Computed values

Formula	Symmetry	Method	Result
La2Ir2CuSi3	Amm2	r2SCAN	C44 80.8 GPa; C55 79.4 GPa; C66 106 GPa
cubic palladium gold telluride (Pd6AuTe)	Fm-3m, No. 225	r2SCAN	C11 183 GPa; C12 152 GPa; C44 54.4 GPa